orthorhombic Li₄Ra₃As₄ (Immm, orthorhombic) by r2SCAN+rVV10 => effective hole mass parallel to b 0.32 m₀, hole effective mass along the a axis 0.33 m₀, c-axis hole mass m_h,c 7.5 m₀
rhombohedral Na₄BaBi₂ (R3̄m, rhombohedral) by r2SCAN+rVV10 => hole effective mass in the ab plane 1.2 m₀, c-axis hole mass m_h,c 0.33 m₀